Relaxed structures from a DFT study of an O vacancy near the interface of Al2O3/SiO2 on Si(001)

They can include metastable forms and reference structures, such as a clean host or a free molecule. Learned potentials proposed many of the starting structures, and made any amorphous part.

A periodic cell (Al42H4O118Si118, charge +2), relaxed in r2SCAN:
282
Lattice="10.8885 0 0 0 10.8885 0 -0.3053 0.1939 35.7492" pbc="T T T"
Si 7.083 7.074 0.036
Si 1.071 6.531 0.251
Si 9.249 9.386 0.335
Si 6.658 1.143 0.388
Si 4.317 9.937 0.372
Si 2.004 1.769 0.459
Si 3.62 3.543 0.456
Si 9.825 4.248 0.498
Si 5.454 8.152 1.472
Si 2.702 5.398 1.581
Si 8.156 5.514 1.576
Si 0 8.2 1.585
Si 0.172 2.68 1.704
Si 5.444 2.715 1.687
Si 8.171 10.885 1.764
Si 2.847 0.102 1.875
Si 4.107 6.799 2.877
Si 9.605 1.366 3.008
Si 6.827 4.135 2.952
Si 9.532 6.844 2.985
Si 1.38 9.536 2.982
Si 6.776 9.481 3.002
Si 1.414 4.105 3.084
Si 4.211 1.405 3.203
Si 8.215 2.76 4.334
Si 5.46 5.479 4.337
Si 2.767 8.156 4.321
Si -0.001 5.466 4.39
Si 8.181 8.178 4.393
Si 0.043 10.891 4.397
Si 2.784 2.777 4.481
Si 5.519 10.847 4.477
Si 6.897 1.377 5.737
Si 1.4 6.819 5.712
Si 6.82 6.816 5.732
Si 9.554 9.543 5.743
Si 1.397 1.375 5.76
Si 4.145 4.143 5.778
Si 9.546 4.097 5.751
Si 4.102 9.503 5.758
Si 0.037 2.741 7.136
Si 5.516 2.738 7.099
Si 2.752 5.484 7.132
Si 8.187 5.468 7.118
Si 0.044 8.178 7.096
Si 5.476 8.164 7.143
Si 2.755 10.894 7.123
Si 8.225 10.912 7.138
Si 4.139 1.381 8.449
Si 9.584 1.367 8.497
Si 1.403 4.115 8.497
Si 6.831 4.112 8.472
Si 4.102 6.827 8.505
Si 9.573 6.828 8.466
Si 1.399 9.525 8.467
Si 6.854 9.542 8.487
Si 2.809 2.754 9.845
Si 8.215 2.769 9.816
Si 5.459 10.891 9.847
Si 0.045 5.498 9.876
Si 5.452 5.45 9.862
Si 2.743 8.188 9.88
Si 8.232 8.184 9.871
Si 0.056 10.866 9.851
Si 1.462 1.338 11.135
Si 6.827 1.416 11.117
Si 9.555 4.127 11.189
Si 6.824 6.816 11.182
Si 4.102 9.528 11.243
Si 4.105 4.134 11.282
Si 1.399 6.857 11.283
Si 9.633 9.5 11.261
Si 8.217 0.078 12.436
Si 0.126 2.74 12.422
Si 5.524 2.741 12.572
Si 8.156 5.473 12.573
Si 5.469 8.136 12.594
Si 2.741 10.899 12.617
Si 2.732 5.51 12.704
Si 0.088 8.168 12.775
Si 9.61 1.446 13.712
Si 6.863 9.621 13.751
Si 4.129 1.402 13.886
Si 1.29 4.076 13.945
Si 6.874 4.071 13.983
Si 9.508 6.717 14.03
Si 4.161 6.824 14.113
Si 1.463 9.621 14.166
Si 8.672 3.054 15.133
Si 8.384 8.507 15.112
Si 5.417 10.808 15.147
Si 2.915 2.93 15.205
Si 10.349 4.854 15.253
O 9.61 9.535 15.343
Si 10.571 10.837 15.254
Si 5.255 5.095 15.388
Si 3.189 8.545 15.462
O 4.027 4.053 15.585
O 4.391 9.623 15.6
H 6.065 0.523 16.336
O 8.294 2.204 16.492
O 2.324 2.348 16.597
H -0.129 5.178 16.646
O 7.723 8.363 16.591
O 10.439 0.659 16.715
O 5.786 5.34 16.89
O 2.882 8.188 17.031
Si 9.191 1.328 17.555
O 7.896 6.246 18.017
Si 8.092 7.832 18.06
Si 2.576 2.365 18.199
O 3.861 10.389 18.246
Si 6.535 5.415 18.323
O 8.325 0.26 18.371
O 4.15 1.99 18.544
O 9.821 2.437 18.541
Si 3.241 8.904 18.451
O 9.588 8.069 18.628
O 1.621 1.275 18.899
O 2.307 3.829 18.854
O 6.978 4.013 18.986
O 7.083 8.653 19.133
Si 4.341 0.589 19.335
O 1.835 9.062 19.256
O 5.732 6.156 19.461
O 4.188 8.199 19.491
Al 7.61 10.349 19.734
O 5.848 0.233 19.91
Si 9.96 2.719 20.109
Al 5.734 7.753 20.068
O 0.111 3.921 20.298
Si 9.69 8.015 20.265
Si 1.728 4.04 20.367
Al 1.542 1.014 20.606
Si 7.08 3.795 20.595
O 9.183 9.541 20.639
O 3.489 0.685 20.759
O 10.554 1.328 20.846
O 8.545 3.08 20.783
Si 1.562 8.779 20.802
O 8.917 6.787 20.88
O 0.273 7.866 20.876
O 5.902 2.81 21.041
O 2.187 5.426 20.958
O 2.161 2.669 21.25
O 7.814 0.465 21.32
Al 6.252 1.18 21.446
O 1.371 10.268 21.525
O 7.169 5.035 21.664
O 6.048 8.14 21.712
Al 9.501 10.966 21.683
O 2.554 8.16 21.941
Al 8.823 5.624 22.165
Al 2.889 6.394 22.184
Al 3.554 1.928 22.26
O 4.515 5.839 22.526
O 5.149 1.159 22.809
O 9.887 4.519 22.893
Al 6.292 5.916 23.105
Al 2.359 9.932 23.093
Al 5.583 8.658 23.259
O 10.018 10.862 23.288
O 2.591 0.83 23.394
O 3.358 3.167 23.57
O 8.086 6.428 23.569
O 4.053 9.553 23.579
O 2.354 5.839 23.79
Al 4.014 4.77 23.951
O 5.886 4.516 24.101
O 6.419 10.015 24.118
Al 4.952 11.018 24.207
O 0.51 2.47 24.268
O 5.829 7.287 24.294
Al 10.129 3.748 24.389
Al 10.195 1.16 24.514
Al 2.21 2.192 24.55
O -0.129 7.537 24.473
O 1.68 9.429 24.652
Al 9.03 7.208 24.812
O 8.967 2.368 24.921
Al 1.058 6.291 24.852
O 8.854 8.946 25.054
Al -0.123 9.275 25.248
O -0.041 4.977 25.433
Al 7.347 9.632 25.567
O 4.1 4.724 25.729
Al 3.159 9.408 25.712
O -0.094 0.165 25.763
Al 5.93 4.245 25.839
O 4.181 10.962 25.79
O 3.775 7.779 25.947
O 5.789 2.304 25.997
Al 5.422 7.217 26.023
Al 7.645 2.128 26.237
O 7.728 0.238 26.346
O 2.673 2.174 26.259
O 7.611 3.927 26.415
O 1.507 6.565 26.547
O 8.878 6.755 26.541
O 6.298 5.865 26.733
O 6.251 8.685 26.656
Al 4.339 1.704 26.858
O -0.129 9.07 27.067
Al 0.297 5.357 27.218
Al 3.337 4.707 27.277
Al 7.991 5.396 27.329
O 2.526 9.23 27.378
Al 0.195 10.982 27.501
O 1.66 4.228 27.597
Al 2.648 7.46 27.557
O -0.046 2.072 27.718
O 9.67 4.532 27.831
Al 9.621 7.936 27.757
Al 1.672 2.415 27.905
O 8.117 1.91 27.991
O 4.215 3.33 28.011
O 3.908 6.212 27.999
O 1.776 0.582 28.137
Al 8.147 10.969 28.096
O 8.203 8.903 28.281
Al 9.479 2.874 28.427
O 4.376 0.718 28.465
O 10.602 6.63 28.526
Al 6.416 8.774 28.46
Al 3.044 10.363 28.578
O 9.803 10.847 28.756
O 4.645 9.05 28.951
O 6.69 10.719 29.034
O 8.098 5.768 29.343
O 6.046 7.143 29.446
O 2.336 7.285 29.441
O 2.294 2.734 29.727
Al 9.908 5.301 29.669
Al 4.144 6.747 29.716
Si 5.501 0.712 29.752
Al 4.074 3.278 29.774
O 9.375 3.557 30.053
O 0.817 4.841 30.248
O 5.385 2.22 30.272
O 2.888 9.956 30.341
Si 9.976 10.756 30.401
O 4.1 5.022 30.462
Si 7.126 6.475 30.469
Si 4.364 9.251 30.586
O 0.592 0.196 30.735
Al 1.222 6.686 30.702
O 9.698 9.223 30.778
O 8.947 0.915 30.985
Si 1.391 3.449 30.962
O 10.27 6.636 31.026
O 5.205 10.571 31.012
O 4.375 7.82 31.233
O 7.866 7.626 31.328
Al 9.444 2.514 31.467
Si 9.417 7.9 31.62
Al 1.718 10.19 31.631
O 6.582 5.567 31.713
O 0.269 2.687 31.77
O 2.675 3.64 32.001
Si 3.36 5.112 32.002
O 2.231 6.196 32.026
O 1.192 8.5 32.021
O 8.287 2.942 32.627
O 4.448 5.344 33.145
O 9.828 8.023 33.191
Si 6.039 5.547 33.263
Si 0.515 8.351 33.508
Si 1.958 10.758 33.961
Si 7.725 3.135 34.066
O 6.599 4.29 34.084
O 0.63 9.791 34.248
O 6.337 6.803 34.277
O 1.182 7.274 34.524
O 1.61 1.294 34.709
O 7.037 1.837 34.762
H 3.683 3.996 34.799
O 3.159 9.933 34.76
H 9.385 10.345 34.91
O 8.948 3.584 35.025
O 7.863 8.454 35.571
O 5.229 0.242 35.708
O 10.544 5.574 35.681

A periodic cell (Al42H4O118Si118), relaxed in r2SCAN:
282
Lattice="10.8885 0 0 0 10.8885 0 -0.3053 0.1939 35.7492" pbc="T T T"
Si 7.095 7.064 0.075
Si 1.065 6.523 0.28
Si 6.645 1.125 0.415
Si 9.246 9.366 0.387
Si 4.323 9.921 0.4
Si 1.999 1.756 0.488
Si 3.606 3.526 0.482
Si 9.828 4.242 0.511
Si 5.452 8.136 1.465
Si 2.695 5.39 1.589
Si 8.162 5.492 1.578
Si 0.002 8.182 1.607
Si 0.159 2.672 1.701
Si 5.441 2.697 1.694
Si 8.152 10.869 1.779
Si 2.857 0.089 1.879
Si 4.108 6.786 2.891
Si 9.599 1.351 3.021
Si 6.824 4.12 2.966
Si 9.532 6.822 3.012
Si 1.384 9.527 3.002
Si 6.766 9.459 3.028
Si 1.407 4.09 3.1
Si 4.209 1.394 3.227
Si 8.212 2.745 4.336
Si 5.46 5.464 4.338
Si 2.766 8.142 4.324
Si -0.004 5.446 4.396
Si 8.176 8.16 4.391
Si 0.035 10.877 4.398
Si 2.783 2.765 4.477
Si 5.511 10.831 4.478
Si 6.894 1.36 5.746
Si 1.399 6.802 5.723
Si 6.818 6.801 5.744
Si 1.392 1.363 5.767
Si 4.141 4.129 5.789
Si 9.54 4.079 5.766
Si 4.097 9.49 5.773
Si 9.549 9.527 5.753
Si 0.034 2.724 7.133
Si 5.512 2.722 7.094
Si 2.75 5.469 7.131
Si 8.181 5.452 7.115
Si 5.473 8.149 7.138
Si 0.04 8.163 7.091
Si 2.747 10.882 7.117
Si 8.222 10.898 7.135
Si 4.135 1.365 8.453
Si 9.579 1.353 8.504
Si 1.399 4.098 8.505
Si 6.827 4.095 8.477
Si 4.097 6.815 8.511
Si 9.57 6.811 8.472
Si 1.394 9.512 8.471
Si 6.849 9.527 8.492
Si 2.805 2.738 9.838
Si 8.211 2.755 9.809
Si 0.051 10.85 9.844
Si 5.449 10.871 9.835
Si 5.446 5.435 9.851
Si 0.04 5.481 9.87
Si 2.738 8.177 9.872
Si 8.232 8.17 9.861
Si 1.459 1.318 11.139
Si 6.82 1.395 11.11
Si 9.555 4.106 11.197
Si 6.821 6.8 11.177
Si 4.095 9.512 11.25
Si 4.1 4.121 11.28
Si 1.393 6.846 11.284
Si 9.628 9.488 11.265
Si 0.123 2.716 12.417
Si 8.211 10.952 12.415
Si 5.516 2.723 12.546
Si 8.15 5.457 12.56
Si 5.469 8.122 12.58
Si 2.734 10.878 12.616
Si 2.725 5.498 12.687
Si 0.082 8.155 12.771
Si 9.608 1.414 13.714
Si 6.865 9.607 13.746
Si 4.12 1.395 13.881
Si 1.288 4.06 13.939
Si 6.862 4.05 13.967
Si 9.49 6.707 14.033
Si 4.16 6.811 14.107
Si 1.463 9.601 14.19
Si 8.661 3.036 15.1
Si 8.375 8.495 15.107
Si 5.414 10.799 15.119
Si 2.918 2.931 15.185
Si 10.334 4.833 15.227
Si 10.565 10.809 15.244
Si 5.252 5.082 15.343
O 9.6 9.51 15.415
Si 3.207 8.526 15.46
O 4.025 4.046 15.622
O 4.396 9.619 15.622
H 6.067 0.517 16.308
O 8.287 2.205 16.489
O 2.326 2.345 16.593
H 10.731 5.138 16.631
O 7.687 8.347 16.596
O 10.443 0.652 16.714
O 5.816 5.35 16.846
O 2.95 8.157 17.059
Si 9.192 1.327 17.526
O 7.891 6.25 18.073
Si 8.078 7.836 18.054
Si 2.572 2.372 18.181
Si 6.515 5.416 18.289
O 3.86 10.4 18.256
O 8.328 0.273 18.379
O 9.819 2.432 18.533
Si 3.273 8.902 18.46
O 4.145 2.008 18.561
O 9.574 8.087 18.625
O 1.623 1.284 18.902
O 2.295 3.831 18.857
O 6.952 4.016 18.973
O 7.079 8.652 19.166
O 1.849 9.048 19.249
Si 4.336 0.603 19.336
O 5.674 6.149 19.414
O 4.208 8.269 19.572
Al 7.605 10.362 19.721
O 5.843 0.244 19.921
Si 9.941 2.718 20.093
Al 5.743 7.717 20.081
O 0.089 3.92 20.304
Si 9.68 8.026 20.255
Si 1.707 4.041 20.359
Al 1.536 1.027 20.601
Si 7.065 3.807 20.575
O 9.175 9.548 20.647
O 3.488 0.701 20.769
O 8.526 3.084 20.772
Si 1.557 8.785 20.789
O 10.542 1.335 20.85
O 8.917 6.799 20.883
O 0.263 7.882 20.867
O 5.89 2.827 21.044
O 2.145 5.432 20.957
O 7.804 0.466 21.336
O 2.144 2.679 21.258
Al 6.25 1.199 21.443
O 1.37 10.277 21.514
O 7.153 5.052 21.64
Al 9.496 10.972 21.68
O 6.068 7.95 21.775
O 2.521 8.162 21.952
Al 8.799 5.637 22.16
Al 2.848 6.397 22.181
Al 3.551 1.939 22.25
O 4.47 5.835 22.509
O 5.152 1.18 22.813
O 9.856 4.533 22.901
Al 6.254 5.983 23.045
Al 2.355 9.932 23.077
Al 5.576 8.645 23.259
O 10.022 10.864 23.288
O 2.592 0.836 23.396
O 4.059 9.564 23.507
O 3.355 3.177 23.567
O 8.063 6.461 23.555
O 2.331 5.848 23.795
Al 4.01 4.783 23.941
O 5.88 4.566 24.076
O 6.405 10.01 24.111
Al 4.93 11.012 24.183
O 0.504 2.488 24.264
O 5.789 7.291 24.315
Al 10.114 3.763 24.391
Al 10.194 1.175 24.503
Al 2.205 2.204 24.54
O -0.147 7.556 24.466
O 1.68 9.442 24.648
Al 9.008 7.226 24.799
O 8.961 2.374 24.916
Al 1.039 6.311 24.854
O 8.836 8.966 25.049
Al -0.14 9.294 25.231
O -0.058 4.995 25.431
Al 7.327 9.643 25.571
O 4.096 4.742 25.723
Al 3.127 9.427 25.743
O -0.093 0.184 25.755
Al 5.934 4.274 25.811
O 4.168 10.962 25.773
O 5.782 2.329 25.997
Al 5.395 7.225 26.039
O 3.753 7.806 25.963
Al 7.638 2.146 26.235
O 7.711 0.253 26.345
O 2.667 2.186 26.25
O 7.613 3.949 26.391
O 1.488 6.589 26.547
O 8.853 6.772 26.528
O 6.282 5.873 26.743
O 6.234 8.695 26.661
Al 4.332 1.724 26.855
O -0.145 9.084 27.047
Al 0.281 5.374 27.216
Al 3.333 4.721 27.273
Al 7.982 5.41 27.333
O 2.497 9.245 27.403
Al 0.189 10.999 27.493
O 1.651 4.247 27.578
Al 2.617 7.473 27.582
O -0.056 2.09 27.718
Al 9.603 7.952 27.741
O 9.659 4.543 27.826
Al 1.664 2.437 27.9
O 8.115 1.928 27.986
O 4.196 3.341 28.013
O 3.888 6.23 28
O 1.77 0.602 28.127
Al 8.143 10.983 28.096
O 8.19 8.923 28.27
Al 9.474 2.892 28.442
O 4.367 0.727 28.456
O 10.579 6.649 28.502
Al 6.404 8.785 28.466
Al 3.028 10.383 28.596
O 9.805 10.851 28.743
O 4.635 9.067 28.955
O 6.681 10.738 29.029
O 8.089 5.785 29.333
O 6.032 7.152 29.443
O 2.321 7.298 29.459
Si 5.491 0.727 29.749
O 2.272 2.754 29.705
Al 9.913 5.334 29.676
Al 4.132 6.758 29.724
Al 4.051 3.296 29.784
O 9.369 3.589 30.06
O 5.369 2.235 30.26
O 0.814 4.874 30.255
O 2.876 9.967 30.35
Si 9.98 10.771 30.394
O 4.101 5.04 30.456
Si 7.115 6.481 30.471
Si 4.354 9.267 30.592
O 0.598 0.185 30.735
Al 1.226 6.759 30.776
O 9.673 9.248 30.776
O 8.953 0.952 30.935
Si 1.383 3.475 30.953
O 10.257 6.665 31.013
O 5.198 10.588 31.007
O 4.364 7.834 31.233
O 7.85 7.652 31.304
Al 9.437 2.537 31.477
Si 9.397 7.923 31.62
O 6.592 5.575 31.716
Al 1.714 10.188 31.665
O 0.267 2.702 31.756
O 2.698 3.632 31.961
Si 3.375 5.109 32.013
O 1.173 8.467 32.001
O 2.239 6.182 32.053
O 8.268 2.908 32.633
O 4.466 5.342 33.138
O 9.811 8.031 33.181
Si 6.059 5.544 33.287
Si 0.499 8.34 33.52
Si 1.979 10.754 33.988
Si 7.732 3.115 34.091
O 6.594 4.261 34.069
O 0.621 9.804 34.19
O 6.359 6.79 34.288
O 1.162 7.275 34.529
O 1.621 1.287 34.713
O 7.054 1.825 34.79
H 3.659 3.962 34.818
O 3.152 9.903 34.775
O 8.969 3.606 34.994
H 9.409 10.328 34.971
O 7.877 8.44 35.562
O 5.219 0.234 35.681
O 10.546 5.567 35.67

A periodic cell (Al42H4O118Si118), relaxed in r2SCAN:
282
Lattice="10.8885 0 0 0 10.8885 0 -0.3053 0.1939 35.7492" pbc="T T T"
Si 7.117 7.11 0.066
Si 1.11 6.607 0.266
Si 9.312 9.379 0.316
Si 6.676 1.154 0.399
Si 4.368 9.961 0.396
Si 1.973 1.844 0.495
Si 3.633 3.554 0.456
Si 9.875 4.333 0.477
Si 5.502 8.193 1.47
Si 2.741 5.44 1.556
Si 8.206 5.557 1.565
Si 0.077 8.275 1.57
Si 8.221 0.016 1.722
Si 5.47 2.727 1.679
Si 0.176 2.769 1.713
Si 2.862 0.14 1.863
Si 6.862 4.161 2.937
Si 4.147 6.834 2.88
Si 9.633 1.398 3.001
Si 9.597 6.889 2.988
Si 6.839 9.506 3.007
Si 1.43 9.577 3.023
Si 1.451 4.161 3.095
Si 4.24 1.425 3.215
Si 8.242 2.783 4.319
Si 5.499 5.503 4.32
Si 2.803 8.18 4.33
Si 0.068 0.036 4.396
Si 0.033 5.503 4.389
Si 8.228 8.199 4.38
Si 2.822 2.81 4.46
Si 5.563 10.872 4.455
Si 6.928 1.401 5.737
Si 9.579 4.118 5.747
Si 1.434 6.843 5.727
Si 6.859 6.841 5.727
Si 9.583 9.572 5.75
Si 1.429 1.411 5.756
Si 4.177 4.17 5.777
Si 4.147 9.529 5.758
Si 8.252 0.048 7.131
Si 0.066 2.763 7.126
Si 5.542 2.759 7.084
Si 2.784 5.502 7.126
Si 8.216 5.486 7.1
Si 0.073 8.206 7.088
Si 5.511 8.183 7.129
Si 2.785 10.92 7.1
Si 4.166 1.399 8.445
Si 9.612 1.388 8.498
Si 1.431 4.132 8.501
Si 6.861 4.13 8.466
Si 4.131 6.849 8.503
Si 9.601 6.845 8.462
Si 1.431 9.552 8.462
Si 6.881 9.561 8.488
Si 2.832 2.766 9.833
Si 8.239 2.785 9.802
Si 5.476 5.465 9.844
Si 0.081 10.882 9.838
Si 5.476 10.901 9.83
Si 0.067 5.512 9.865
Si 2.769 8.208 9.864
Si 8.261 8.2 9.855
Si 1.487 1.347 11.137
Si 6.848 1.423 11.105
Si 9.581 4.134 11.191
Si 6.849 6.829 11.172
Si 4.122 9.54 11.247
Si 4.128 4.148 11.274
Si 1.42 6.876 11.278
Si 9.657 9.517 11.259
Si 8.234 0.086 12.412
Si 0.144 2.74 12.414
Si 5.538 2.746 12.543
Si 8.173 5.481 12.556
Si 5.494 8.147 12.576
Si 2.755 10.9 12.616
Si 2.748 5.522 12.68
Si 0.106 8.18 12.768
Si 9.631 1.434 13.713
Si 6.888 9.629 13.747
Si 4.143 1.415 13.88
Si 1.309 4.083 13.936
Si 6.884 4.072 13.963
Si 9.514 6.728 14.028
Si 4.183 6.832 14.102
Si 1.484 9.621 14.194
Si 8.68 3.054 15.097
Si 8.394 8.508 15.107
Si 5.433 10.817 15.121
Si 2.934 2.947 15.182
Si 10.355 4.853 15.225
Si 10.581 10.825 15.246
Si 5.267 5.097 15.337
O 9.614 9.527 15.426
Si 3.229 8.542 15.461
O 4.04 4.062 15.62
O 4.417 9.636 15.629
H 6.083 0.534 16.312
O 8.298 2.22 16.485
O 2.339 2.361 16.593
H -0.137 5.159 16.629
O 7.703 8.341 16.596
O 10.453 0.666 16.718
O 5.824 5.359 16.846
O 2.975 8.16 17.061
Si 9.195 1.335 17.522
O 7.887 6.245 18.093
Si 8.08 7.829 18.057
Si 2.571 2.376 18.182
Si 6.508 5.412 18.293
O 3.853 10.406 18.261
O 8.328 0.28 18.375
O 9.815 2.436 18.539
Si 3.282 8.901 18.465
O 4.143 2.014 18.571
O 9.575 8.074 18.633
O 1.622 1.284 18.9
O 2.285 3.83 18.867
O 6.938 4.01 18.98
O 7.079 8.647 19.172
Si 4.333 0.606 19.339
O 1.854 9.033 19.252
O 5.66 6.144 19.415
O 4.217 8.286 19.59
Al 7.603 10.364 19.713
O 5.84 0.243 19.923
Si 9.932 2.713 20.099
Al 5.746 7.708 20.09
O 0.079 3.915 20.32
Si 9.674 8.019 20.261
Si 1.696 4.033 20.368
Al 1.53 1.02 20.597
Si 7.054 3.799 20.58
O 9.172 9.544 20.644
O 3.483 0.697 20.773
O 8.517 3.077 20.779
Si 1.553 8.776 20.791
O 10.536 1.328 20.853
O 8.91 6.799 20.905
O 0.258 7.875 20.871
O 2.13 5.425 20.969
O 5.881 2.818 21.056
O 7.799 0.458 21.338
O 2.135 2.669 21.267
Al 6.244 1.19 21.449
O 1.367 10.269 21.516
O 7.141 5.046 21.644
Al 9.491 10.962 21.678
O 6.059 7.901 21.797
O 2.504 8.151 21.967
Al 8.785 5.628 22.172
Al 2.825 6.385 22.196
Al 3.542 1.924 22.255
O 4.446 5.822 22.52
O 5.144 1.165 22.821
O 9.843 4.525 22.916
Al 6.234 5.979 23.042
Al 2.336 9.914 23.088
Al 5.552 8.62 23.268
O 10.014 10.841 23.287
O 2.587 0.817 23.409
O 4.041 9.547 23.507
O 3.342 3.159 23.578
O 8.045 6.444 23.571
O 2.309 5.829 23.81
Al 3.996 4.766 23.946
O 5.865 4.552 24.073
O 6.383 9.984 24.117
Al 4.909 10.991 24.185
O 0.49 2.466 24.278
O 5.764 7.273 24.335
Al 10.097 3.742 24.4
Al 10.178 1.151 24.502
Al 2.194 2.184 24.547
O -0.167 7.538 24.483
O 1.661 9.434 24.668
Al 8.988 7.203 24.817
O 8.941 2.347 24.911
Al 1.015 6.287 24.867
O 8.811 8.941 25.073
Al -0.162 9.27 25.247
O -0.079 4.971 25.449
Al 7.292 9.609 25.58
O 4.086 4.72 25.728
O -0.131 0.156 25.762
Al 5.924 4.255 25.804
Al 3.103 9.421 25.77
O 4.161 10.941 25.786
O 5.762 2.313 26.001
O 3.715 7.791 25.96
Al 5.356 7.196 26.057
Al 7.614 2.123 26.222
O 7.67 0.229 26.339
O 2.653 2.149 26.262
O 7.605 3.928 26.382
O 1.452 6.579 26.561
O 8.847 6.75 26.551
O 6.273 5.851 26.74
O 6.187 8.676 26.683
Al 4.321 1.698 26.872
O -0.165 9.071 27.076
Al 0.268 5.352 27.234
Al 3.339 4.692 27.286
Al 7.96 5.387 27.333
O 2.492 9.22 27.44
Al 0.16 10.976 27.496
O 1.649 4.226 27.57
Al 2.61 7.444 27.573
O -0.072 2.068 27.683
O 9.639 4.52 27.842
Al 9.585 7.932 27.767
Al 1.647 2.406 27.881
O 8.084 1.903 27.974
O 4.193 3.312 28.029
O 3.908 6.219 27.977
Al 8.105 10.96 28.081
O 1.734 0.561 28.152
O 8.162 8.918 28.265
Al 9.455 2.853 28.42
O 4.333 0.701 28.49
O 10.557 6.623 28.546
Al 6.369 8.785 28.481
Al 2.997 10.356 28.654
O 9.763 10.873 28.749
O 4.581 9.061 29.009
O 6.652 10.713 29.034
O 8.044 5.749 29.336
O 2.314 7.228 29.438
O 6.013 7.165 29.453
O 2.247 2.698 29.664
Al 9.852 5.265 29.677
Al 4.12 6.742 29.716
Si 5.469 0.7 29.773
Al 4.025 3.258 29.808
O 9.346 3.51 30.05
O 0.789 4.798 30.207
O 5.352 2.206 30.283
O 4.107 5.026 30.435
Si 9.936 10.729 30.387
Si 7.094 6.478 30.475
O 2.86 9.98 30.477
Al 1.19 6.614 30.709
Si 4.339 9.244 30.654
O 9.719 9.159 30.673
O 0.561 11.039 30.739
Si 1.384 3.412 30.922
O 8.927 0.874 31.014
O 10.177 6.533 31.043
O 5.206 10.557 31.039
O 7.833 7.665 31.292
O 4.323 7.796 31.26
Al 9.433 2.487 31.49
Si 9.396 7.87 31.575
Al 1.513 9.956 31.606
O 0.273 2.659 31.744
O 6.577 5.588 31.725
O 1.145 8.214 31.76
O 2.766 3.536 31.866
Si 3.383 5.046 31.991
O 2.17 6.03 32.038
O 8.28 2.944 32.624
O 4.455 5.329 33.122
O 9.872 8.103 33.118
Si 6.045 5.56 33.299
Si 0.591 8.294 33.334
O 1.067 9.912 33.381
Si 7.765 3.163 34.091
O 6.601 4.284 34.071
O 6.335 6.816 34.287
O 1.21 7.428 34.51
O 1.467 1.25 34.782
O 7.113 1.864 34.791
H 3.7 3.99 34.797
O 3.119 9.926 34.816
H 9.511 10.271 34.857
O 9.008 3.695 34.96
Si 1.526 10.474 35.064
O 7.911 8.469 35.507
O 5.258 0.265 35.636
O -0.292 5.655 35.611
